Computed values

| crystal | functional | remark | result |
|---|---|---|---|
| gas-phase dissociative electron attachment e⁻ + Se(OEt)2 → Se(OEt) + OEt⁻ | PBE0-D3(BJ)//ωB97X-D3(BJ) | not checked against measurements | thermochemical reaction threshold ΔE(0 K) 0.79 eV |
| Al(CH3CH(CH2)CH3)Cl adsorbed on Al-terminated γ-TiAl(110) | rev-vdW-DF2 | - | q_Bader(ads) -0.61 e; adsorbate-induced work function change, one adsorbate per 1.37 nm² 0.10 eV; highest harmonic vibrational frequency of the adsorbate 2993 1/cm |